Q: What does vdW-DF-cx give for Ti<sub>In</sub><sup>0</sup> in Ti<sub>3</sub>Rh<sub>2</sub>In<sub>3</sub> [P-62m] (cell size N<sub>atoms</sub> = 24)?
A: The DOS within ~0.4 eV of E<sub>F</sub> is 0.856 states/eV per atom.

Task: estimate the DFT-LDA result for Mn<sub>Bi</sub><sup>0</sup> (site 2 of 2) in MnBi<sub>2</sub>GeS<sub>6</sub> [R3] (cell size N<sub>atoms</sub> = 30) (remark: not the ground state; doubtful: the moment doesn't fit the electron count, so bands are partly filled on this k-mesh).
Answer: calculated highest occupied to lowest unoccupied eigenvalue gap 0.000 eV

Task: estimate the DFT (PBEsol) result for Sc3PdGa5 [P31m].
Answer: DOS within ~0.4 eV of E<sub>F</sub> 0.294 states/eV per atom

Task: estimate the MACE-MPA-0 (machine-learned potential) result for Ta5Pt3 [Cmmm].
Answer: polycrystalline shear modulus in the Voigt-Reuss-Hill approximation 58.04 GPa, polycrystalline Young's modulus (Hill) 160.5 GPa, Poisson's ratio (Voigt–Reuss–Hill average) 0.383, polycrystalline longitudinal sound velocity 4.076 km/s, v<sub>t</sub> (polycrystal) 1.776 km/s and Debye temperature Θ<sub>D</sub> from the average sound velocity 233.1 K

Q: What does r2SCAN meta-GGA give for Si<sub>As</sub> (next to 1 Al and 3 In) in In<sub>2</sub>AlAs<sub>2</sub>Sb [Cm] (substitution level 1/12)?
A: The unit-cell parameter a is 14.35 angstrom, the lattice parameter b is 4.254 angstrom, the cell parameter along the c axis is 6.174 angstrom, the avg. dopant–NN distance (4 neighbors) is 2.525 angstrom and the change in cell volume per atom is -0.197 %.

Q: What does MS-B86bl give for Va<sub>Ca</sub><sup>0</sup> in CaNiCuSi<sub>2</sub> [I-4m2] (25-atom supercell, referenced to the pure elements) (remark: doubtful: it includes the strain energy of another functional's geometry)?
A: The formation enthalpy is 3.5 eV.

Task: estimate the DFT (PBEsol) result for the (110) surface plane of Ti<sub>3</sub>Al<sub>7</sub> [C2/m] (slab thickness = 15.0 Å).
Answer: specific surface energy 1.9 J/m^2

Q: What does r2SCAN meta-GGA give for Pd<sub>Ni</sub><sup>0</sup> (site 2 of 4) in CoPd<sub>2</sub>Ni<sub>9</sub> [P4/mmm] (cell size N<sub>atoms</sub> = 48)?
A: The DOS within ~0.4 eV of E<sub>F</sub> is 1.100 states/eV per atom, the electron spin polarization in an energy window around E<sub>F</sub> is -73.97 %, the total spin magnetic moment of the cell is 38.63 μB and the largest atomic spin magnetic moment is 2.109 μB.